DFT results

Within HSE06@PBE, a (110) film of ZnSe (about 12 Å thick) is found to have a theoretical minimum direct energy gap of 2.740 eV. Within DFT (PBE), silver substituting for calcium in tetragonal CaMgF₄ [#123] (1 in every 4 substituted) is found to have a M_tot per cell of 1 Bohr magnetons and a maximum local spin moment of 0.565 Bohr magnetons. A neutral As vacancy (next to 2 Al and 2 In) in InGaAlAs3 [Imm2] (30-atom cell) was studied in DFT (PBE), where its average nearest-neighbor outward relaxation at the defect site equals -0.208 Å and its maximum displacement of a host atom from its unrelaxed position equals 0.570 Å. Within HSE06@PBE, a sheet of SnGeS2 [Pmc21] (2 layers) is found to have a theoretical band gap of 1.4 eV. A neutral silicon-on-germanium antisite defect (next to 4 Si) in rhombohedral Ge₃Si₃C₂ [#160] (cell size N_atoms = 32) was studied in DFT (PBEsol), where its average nearest-neighbor outward relaxation at the defect site equals -0.026 Å and its maximum displacement of a host atom from its unrelaxed position equals 0.028 Å. The neutral potassium self-interstitial in antifluorite K₂S (K-rich limit, 24-atom supercell) was studied in WC (remark: doubtful: it includes the strain energy of another functional's geometry), where its defect formation enthalpy ΔHf equals 1.2 eV. rhombohedral NaInSe₂(112̄0) [#166] (d_slab = 5.9 Å) was studied in DFT-LDA, where its ionization potential (IP) equals 4.8 eV. Within PET-OMat-S (machine-learned potential), WC-type TaAs is found to have a mean atomic volume of 18 Å³ per atom. triclinic Zr₂HfTiO₈ [#1] was studied in DFT (r2SCAN), where its crystal density equals 6.537 g/cm3, its average nearest-neighbor distance ⟨dNN⟩ equals 1.987 Å, its cell length a equals 5.071 Å, its lattice constant b equals 5.084 Å, its lattice parameter c equals 5.343 Å and its average distance from Ti to its 5 nearest neighbors equals 1.951 Å. Within PET-OMAD-S (machine-learned potential), a sheet of Zr3Se4S2 (remark: doubtful: the cell and its end members may not have kept one structure) is found to have an enthalpy of mixing from the two-dimensional end members ZrSe₂ and ZrS₂ of the same structure type of -1.738 meV/atom. Within DFT (PBE), YGaAl2O6 [R3] is found to have a mean high-frequency relative permittivity of 3.937, a long-wavelength index of refraction (isotropic average) of 1.984 and an extraordinary minus ordinary refractive index of -0.061. In the lab, TiO2 (anatase, I41/amd) shows an ionisation energy of 7.3 eV (valence band maximum relative to vacuum). brookite TiO₂(010) (d_slab = 4.6 Å) was studied in DFT (r2SCAN), where its ionization potential (IP) equals 8.4 eV.